Simulation summary

Ta(CH3)2(NH3)Cl2 on N-terminated ε-TaN(10-11) / rev-vdW-DF2 / d_min(Ta–N), adsorbate Ta to surface N: 2.05 Å / shortest bond from adsorbate Ta to surface Ta: 2.95 Å / d_min(Cl–Ta), adsorbate Cl to surface Ta: 2.51 Å / maximum Ta-C bond length within the adsorbate: 2.23 Å / maximum Ta-Cl bond length within the adsorbate: 2.65 Å / d(Ta–N) in the adsorbate: 2.36 Å